Simulation summary

formula	space group	system	functional	remark	result
ordered Sn₀.₂₅Si₀.₇₅	No. 1	aluminum-on-silicon substitution (Al(Si)) (site 9 of 9), 1/18 substitution	PBE	-	density of states within about 0.4 eV of the Fermi level 0.135 states/eV per atom
ZrW2	Fd-3m	-	PBE	-	density of states within about 0.4 eV of the Fermi level 0.493 states/eV per atom
Ta2AsP	P-6m2	neutral P vacancy, 36-atom cell	r²SCAN+SOC	-	density of states within about 0.4 eV of the Fermi level 0.231 states/eV per atom
Pt-Cu-Al compound PtCuAl₄	No. 166	neutral platinum-on-aluminum antisite (Pt(Al)) (10-fold site), 24 atoms per supercell	AM05	-	density of states within about 0.4 eV of the Fermi level 0.358 states/eV per atom
ordered In₀.₅Ga₀.₅P	No. 166	neutral indium vacancy (V(In)), 28 atoms per supercell	PBEsol	-	density of states within about 0.4 eV of the Fermi level 0.524 states/eV per atom
lanthanum rhodium tin antimonide La₃Rh₃Sn₂Sb	No. 38	-	PBE	-	density of states within about 0.4 eV of the Fermi level 0.505 states/eV per atom; energy of mixing from LaRhSn and LaRhSb in the P-62m structure -14.62 meV/atom
hR3-calcium disilicide	-	neutral silicon vacancy (V(Si)), biaxially strained by -1.2% in the (0001) plane, cell of 48 atoms	r2SCAN	doubtful: the average over energy may be far from the value at the Fermi level itself, and can even change the other way	density of states within about 0.4 eV of the Fermi level 0.232 states/eV per atom
TaNb5N6	P-6m2	-	r2SCAN	-	density of states within about 0.4 eV of the Fermi level 0.111 states/eV per atom
RuCuAl4	R-3m	-	rev-vdW-DF2	-	density of states within about 0.4 eV of the Fermi level 0.387 states/eV per atom
Ag-Cu-Al compound AgCuAl₆	No. 47	palladium-on-copper substitution (Pd(Cu)), 1/4 substitution	SCAN	doubtful	density of states within about 0.4 eV of the Fermi level 0.303 states/eV per atom
In2AuSb3	Cm	-	PBE	-	density of states within about 0.4 eV of the Fermi level 0.476 states/eV per atom
NbGeSb	P4/nmm	As substituting for Sb, 1 in 8	PBEsol	-	density of states within about 0.4 eV of the Fermi level 0.277 states/eV per atom
selenium monosulfide (SeS)	No. 123	-	rev-vdW-DF2	-	density of states within about 0.4 eV of the Fermi level 0.526 states/eV per atom
Hf2SSe2Te	P3m1	neutral Hf vacancy (next to 3 Se and 3 Te), 24-atom cell	LDA	doubtful	density of states within about 0.4 eV of the Fermi level 0.230 states/eV per atom
Ge₂PbSi	No. 1	neutral germanium vacancy (V(Ge)) (site 3 of 4), 32 atoms per supercell	PBE	doubtful: it relaxed to a cell whose proportions differ from the given one's by over 8%	density of states within about 0.4 eV of the Fermi level 0.279 states/eV per atom
AsCuSiZr	No. 129	at a (001) biaxial strain of +2%, indices referred to the ordered structure's axes	PBEsol	-	density of states within about 0.4 eV of the Fermi level 0.209 states/eV per atom